DFT results

[r²SCAN+rVV10] Rb6HBr3Cl2 [C2/m]: calculated least direct gap = 4.09 eV
[r²SCAN+rVV10] CuC3N3H4Cl [P-1]: calculated least direct gap = 2.45 eV
[HSE06 hybrid DFT] MnTiV2O6 [P1]: calculated least direct gap = 2.34 eV
[HSE06 hybrid DFT] monoclinic Ca2CrVO7 [Cm]: calculated least direct gap = 2.37 eV
[r²SCAN+rVV10] C14H18O3 [P21]: calculated least direct gap = 3.39 eV
[HSE06 hybrid DFT] monoclinic Na2RuH2F8 [C2/m]: calculated least direct gap = 2.57 eV
[r²SCAN+U] monoclinic Ca2GaMoO6 [P21/c]: calculated least direct gap = 1.33 eV
[HSE06 hybrid DFT] triclinic V4O5F7 [P1]: calculated least direct gap = 2.87 eV